Calculated properties

With GGA-PBEsol, we obtain for neutral oxygen at an interstitial site in TaZrB4 (space group P6/mmm) (24-site supercell) a density of states within about 0.4 eV of the Fermi level of 0.209 states/eV per atom. With GGA-PBEsol, we obtain for PbSiGe6 (space group Amm2) a density of states within about 0.4 eV of the Fermi level of 0.118 states/eV per atom and an energy of mixing from SiGe3 and PbGe3 in the Cmcm structure of 53.41 meV/atom. Calculations on a neutral strontium monovacancy in Cu4SrAs2 (space group R-3m) (28-site supercell) with GGA-PBE yield a density of states within about 0.4 eV of the Fermi level of 0.242 states/eV per atom. Calculations on a neutral nitrogen monovacancy (site 3 of 4) in Nb3Ta3C2N4 (space group Cm) (36-site supercell) with GGA-PBEsol yield a density of states within about 0.4 eV of the Fermi level of 0.363 states/eV per atom.